compound, case, method, remark, "minimum segregation energy over all sites, relative to the most stable bulk W site (negative if bound) [eV]"
Ta at the Σ5 (310)[001] symmetric tilt boundary in body-centred cubic W, 1.26 solute atoms per nm², r²SCAN, this method missed its lab check, -0.12